First-principles data

Within PET-OMAD-S (machine-learned potential), Sn3Pb3S2Se4 [#5] (remark: doubtful: the cell and its end members may not have kept one structure) is found to have a mixing enthalpy with respect to Immm Pb3SSe2 and Immm Sn3SSe2 of -0.793 meV atom⁻¹. Sn5PbS2Se4 [C2/m] was studied in optB86b-vdW (remark: doubtful: it includes the strain energy of another functional's geometry), where its mixing enthalpy with respect to Immm Pb3SSe2 and Immm Sn3SSe2 equals 0.916 meV atom⁻¹. SnPb5S2Se4 [#12] was studied in r²SCAN (remark: doubtful: the cell and its end members may not have kept one structure), where its mixing enthalpy with respect to Immm Pb3SSe2 and Immm Sn3SSe2 equals 4.115 meV atom⁻¹.